Computed values

| Formula | Space group | Case | Functional | Remark | Work function [eV] |
|---|---|---|---|---|---|
| ZrTaRu | - | slab cut parallel to the (110) plane, approx. thickness 11 Å, Co instead of the outermost Ru | LDA | - | 3.52 |
| NbRu3 | I4/mmm, #139 | (100)-oriented surface, slab thickness = 5.8 Å | r2SCAN | - | 4.55 |
| PtPd3Bi8 | R-3, #148 | (0001)-oriented surface, slab thickness = 3.9 Å | optB88-vdW | doubtful | 4.09 |
| Fe5WSi4 | - | (110) film, about 8 Å thick (on the ordered crystal's own axes), with Cr for the outermost Fe | PBEsol | doubtful | 4.72 |
| Ca4PdAu2Ag | R-3m | (11-20) surface, 12.6 Å film | PBEsol | - | 2.92 |
| Ir2Co5 | R-3m, #166 | (11-20)-oriented surface, slab thickness = 5.2 Å | optB88-vdW | - | 4.63 |
| CaMgBi | - | slab cut parallel to the (100) plane, thickness t ≈ 9 Å (ordered-cell indices), La substitution at the outermost Ca sites | LDA | - | 3.42 |
| KCuFCl2 | I4/mcm | (100) surface, 10.5 Å film | r2SCAN | - | 6.59 |
| TiPt2Al | P4/mmm, #123 | (110)-oriented surface, slab thickness = 6.0 Å | HSE06 | - | 4.53 |
| SrRhGe3 | I4mm, #107 | (100)-oriented surface, slab thickness = 8.8 Å | PBEsol | - | 3.84 |
| TaRhP | Pnma, #62 | (010)-oriented surface, slab thickness = 7.5 Å | HSE06 | - | 4.52 |
| LaNiCuSi2 | I-4m2 | (100) surface, 8.2 Å film | r2SCAN+SOC | - | 3.87 |
| ZrIr2 | I41/amd, #141 | (001)-oriented surface, slab thickness = 6.2 Å | MGGAC | - | 4.74 |
| Ru2PtAl3 | - | slab cut parallel to the (101) plane, approx. thickness: 11 Å, orientation: {310} (parent cubic basis) | PBEsol | - | 4.00 |
| CrTi2MoN4 | P3m1, #156 | (11-20)-oriented surface, slab thickness = 7.0 Å | HSE06 | - | 3.77 |
| SnWMoS6 | - | neutral missing S atom (next to 1 Mo and 2 Sn) in a sheet, 27-atom host supercell | PBEsol | doubtful | 5.10 |